Simulation summary

Fe2Al3 (I4/mmm) by DFT (PBEsol) => density of states within about 0.4 eV of the Fermi level 0.920 states/eV per atom, spin polarisation near the Fermi level -10.43 %, largest spin moment on one atom 0.102 μB